Computed values

BaFe2Se3 (Pnma), (001) surface, 8.9 Å film | DFT (PBEsol) (remark: not the ground state) | E_vac − EF 3.88 eV
β-silicon nitride, oxygen dopant on a nitrogen site (site 1 of 2), 1 in 16 | PBE+D3(BJ) | theoretical E_LUMO − E_HOMO 0.000 eV
CaYAsS (P4/mmm) | DFT (PBEsol) | B0 72 GPa
Sc3AlN4 (C2/m), (0 1 0) facet, 7.7 Å film | r2SCAN meta-GGA | E_surf 2.88 J/m²
SnZnTe2 (R3m), indium dopant on a zinc site, 1 in 7 | r2SCAN+D3(BJ) | energy of substitution 0.49 eV
MgInAlO4 (R3m), (11-20) facet, 8.3 Å film | r2SCAN meta-GGA | ionisation energy 5.92 eV
ZrTiN2 (R-3m), neutral zirconium vacancy, 28-atom cell, from the pure elements | DFT-LDA (remark: doubtful: it includes the strain energy of another functional's geometry) | energy of formation 3.70 eV
MgLa2TiO6 (P21/c), (0 1 0) facet, 11.1 Å film | DFT (PBE) (remark: doubtful: it includes the strain energy of another functional's geometry) | E_surf 1.05 J/m²
3R-copper aluminum oxide, zinc dopant on a copper site, 1 in 7 | r2SCAN meta-GGA | cell length a 2.843 Å | cell length c 17.15 Å | average distance from the impurity site to the 2 nearest atoms 1.993 Å | volumetric strain based on volume per atom 1.011 %
Rh5PtB6 (R32), neutral Rh vacancy (site 1 of 2), 24-atom cell | DFT (PBEsol) | avg. 1NN radial relaxation around the defect (+ outward, − inward) 0.044 Å | maximum host-atom displacement 0.101 Å
CuAu-ordered InGaP2 (P-4m2), neutral phosphorus vacancy, 32-atom cell | PBE+D3 (remark: doubtful: the moment doesn't fit the electron count, so bands are partly filled on this k-mesh) | M_tot per cell 0.584 Bohr magnetons | largest single-site spin moment (m_max) 0.049 Bohr magnetons
HfScGaAl (Imma) | DFT (PBE) | ρ 7.044 g/cm3 | average nearest-neighbor distance ⟨dNN⟩ 2.955 Å | cell length a 6.129 Å | unit cell dimension b 8.039 Å | cell length c 6.127 Å | avg. distance from Sc to its 12 NNs 2.991 Å